Simulation summary

DFT (r2SCAN) gives V$_4$Ru$_4$Rh$_5$ in I4/m, #87 an enthalpy of formation of -0.27 eV/atom.
DFT (r2SCAN) gives K2(OH)Br in P21/m an enthalpy of formation of -1.66 eV/atom.